Within r2SCAN+rVV10//rev-vdW-DF2, the reaction CHNH2* → CNH2* + H* on Si-terminated tetragonal MoSi2(112) (remark: the same calculation in rev-vdW-DF2 missed its lab check; the surface itself rearranges) is found to have an Ea from the adsorbed reactant of 1.02 eV.
Within r2SCAN+rVV10, the reaction BuSH → SBu* + H* (by S-H scission, with the H going to the surface's O; BuSH = butanethiol) on (110)-oriented Mo with a (2×1) superstructure of O in threefold hollows (one O per two surface Mo atoms) (1.12 nm² surface unit cell) is found to have a H–O separation at the saddle point for the bond that forms of 1.40 Å, a dTS(S–H) of the bond cleaved in the reaction of 1.52 Å and a lower bound on the imaginary frequency of the transition state of 905 1/cm.